With r²SCAN+D4, we obtain for InAlGa2P2Bi2 (Amm2) a density of states within about 0.4 eV of the Fermi level of 0.069 states/eV per atom.
Calculations on antiperovskite InLa₃O (Pm3̄m) with SevenNet-l3i5 (machine-learned potential) yield a bulk modulus of 64 GPa.